Calculated properties

Task: estimate the r2SCAN+rVV10 result for orthorhombic AgAsSe in Pnma, no. 62.
Answer: minimum As–Se interatomic distance 2.37 Å and minimum Ag–As interatomic distance 2.56 Å

Q: What does r2SCAN give for Sr3Ni6Sb4As2 in Immm?
A: The minimum Ni–As interatomic distance is 2.27 Å, the minimum Ni–Sb interatomic distance is 2.49 Å and the minimum Sr–Ni interatomic distance is 3.26 Å.